Simulation summary

AM05 run on Hf3Ta2RuN6 (P3m1) finished: D(E) averaged from about 0.4 eV below to about 0.4 eV above EF = 0.326 states/eV per atom
MS-PBEl run on Ni9InSn2 (P4/mmm) finished: D(E) averaged from about 0.4 eV below to about 0.4 eV above EF = 0.680 states/eV per atom, degree of spin polarisation around EF = -28.91 %, maximum site-projected spin moment = 0.359 μB
HSE06 run on Ti2FeNi9 (P4/mmm) finished: D(E) averaged from about 0.4 eV below to about 0.4 eV above EF = 0.237 states/eV per atom, degree of spin polarisation around EF = -9.36 %, maximum site-projected spin moment = 3.580 μB
HSE06 run on Zn2SbMn3O8 (R-3m) (remark: not the ground state) finished: D(E) averaged from about 0.4 eV below to about 0.4 eV above EF = 0.152 states/eV per atom, degree of spin polarisation around EF = 100 %, maximum site-projected spin moment = 4.123 μB
vdW-DF-cx run on Ca3Re2O7 (I4/mmm) finished: D(E) averaged from about 0.4 eV below to about 0.4 eV above EF = 0.377 states/eV per atom
HSE06 run on La8P2Te4SeS (C2/m) finished: D(E) averaged from about 0.4 eV below to about 0.4 eV above EF = 0.343 states/eV per atom
PBEsol run on Sc8AlInBi2N4 (Imm2) finished: D(E) averaged from about 0.4 eV below to about 0.4 eV above EF = 0.485 states/eV per atom
HSEsol run on V2Ni12Si7 (P-3), using the Hf2Ni12Si7 cell parameters finished: D(E) averaged from about 0.4 eV below to about 0.4 eV above EF = 0.260 states/eV per atom, degree of spin polarisation around EF = -40.32 %, maximum site-projected spin moment = 2.447 μB
PBEsol run on Nb5WC3N3 (P3m1), -0.75% biaxial strain in the (10-10) plane finished: D(E) averaged from about 0.4 eV below to about 0.4 eV above EF = 0.376 states/eV per atom, ΔE vs. the undeformed cell = 2.810 meV atom⁻¹, ⟨σ∥⟩ (tension positive) = -5.469 GPa
PBEsol run on Cd3Cu3TeS3Se2 (Cm) finished: D(E) averaged from about 0.4 eV below to about 0.4 eV above EF = 0.504 states/eV per atom
r2SCAN run on Fe3Pd5 (Cmmm), spin-unpolarized finished: D(E) averaged from about 0.4 eV below to about 0.4 eV above EF = 2.066 states/eV per atom, E − EFM (reference started ferromagnetic) = 1865 meV per Fe atom
SOGGA run on Zn3CdIr4Rh4Al4 (P-43m) (remark: doubtful) finished: D(E) averaged from about 0.4 eV below to about 0.4 eV above EF = 0.336 states/eV per atom
PBEsol run on InGa2Sb3N6 (Amm2) finished: D(E) averaged from about 0.4 eV below to about 0.4 eV above EF = 0.175 states/eV per atom
vdW-DF-cx run on pyrite-type IrO2, +3% isotropic strain within the (001) plane finished: D(E) averaged from about 0.4 eV below to about 0.4 eV above EF = 0.640 states/eV per atom
LDA run on Hf2ZrV3N6 (P-62m) finished: D(E) averaged from about 0.4 eV below to about 0.4 eV above EF = 0.481 states/eV per atom
r2SCAN run on Ag2PbTe3 (Cmc21) finished: D(E) averaged from about 0.4 eV below to about 0.4 eV above EF = 0.539 states/eV per atom
PBEsol run on Fe2Co5Ni5 (C2/m), +1% biaxial strain in the (010) plane, other dimensions held finished: D(E) averaged from about 0.4 eV below to about 0.4 eV above EF = 1.064 states/eV per atom, degree of spin polarisation around EF = -59.01 %, maximum site-projected spin moment = 2.687 μB, ΔE vs. the undeformed cell = 3.234 meV atom⁻¹, ⟨σ∥⟩ (tension positive) = 4.750 GPa
rev-vdW-DF2 run on Nb4SSe6Te (Cm) finished: D(E) averaged from about 0.4 eV below to about 0.4 eV above EF = 0.751 states/eV per atom
rVV10 run on C18H10Cl2As2O4 (P21/c) finished: D(E) averaged from about 0.4 eV below to about 0.4 eV above EF = 0.075 states/eV per atom, Hill-averaged shear modulus GH = 8.53 GPa, Young's modulus E in the Hill approximation = 21.92 GPa, Poisson's ratio (Hill) = 0.285
HSE06 run on CoPt2Ni8 (C2/m) finished: D(E) averaged from about 0.4 eV below to about 0.4 eV above EF = 0.344 states/eV per atom, degree of spin polarisation around EF = -35.62 %, maximum site-projected spin moment = 2.181 μB
PBEsol run on Ca3Ag2Zn2P4 (P-3m1) finished: D(E) averaged from about 0.4 eV below to about 0.4 eV above EF = 0.097 states/eV per atom
r2SCAN run on Fe6Cu3PdNi2 (P4/mmm), -2.25% biaxial strain in the (001) plane finished: D(E) averaged from about 0.4 eV below to about 0.4 eV above EF = 0.604 states/eV per atom, degree of spin polarisation around EF = -54.32 %, maximum site-projected spin moment = 3.018 μB, ΔE vs. the undeformed cell = 9.795 meV atom⁻¹, ⟨σ∥⟩ (tension positive) = -6.208 GPa
r2SCAN run on Ti4ZnRh (P4/nmm), +1.5% uniaxial deformation along [110] finished: D(E) averaged from about 0.4 eV below to about 0.4 eV above EF = 0.656 states/eV per atom, ΔE vs. the undeformed cell = 1.516 meV atom⁻¹, uniaxial stress (+ tensile, − compressive) = 2.480 GPa
r2SCAN run on Ba3V2O7 (I4/mmm), spins alternating (110) planes finished: D(E) averaged from about 0.4 eV below to about 0.4 eV above EF = 0.388 states/eV per atom, maximum site-projected spin moment = 0.762 μB, total energy referenced to the ferromagnetically initialised calculation = 111.6 meV per V atom